Simulation summary

HfSi3C4 (P3m1); r2SCAN meta-GGA (remark: doubtful); CBM effective mass: 0.83 m₀
ScInGa2O6 (R3); DFT (PBEsol); CBM effective mass: 0.29 m₀